Computed values

According to r²SCAN, interstitial Ta in a-SiN:H with 20 at.% H (charge +3, mean over cells' lowest sites) (remark: this method missed its lab check; the glass is a bond-switching model) has a distance from Ta to its nearest atom of 1.88 Å.